DFT (r2SCAN) predicts that WNiP2 (P63/mmc, #194) has a volume of 13.5 A^3/atom.
DFT (r2SCAN) gives BaIrBi (P213) a crystal density of 9.51 g/cm^3, an energy relative to competing phases of 257 meV atom⁻¹, an E_coh of 4.29 eV atom⁻¹ and a total density of states (TDOS) at E_F of 0.23 per eV per atom.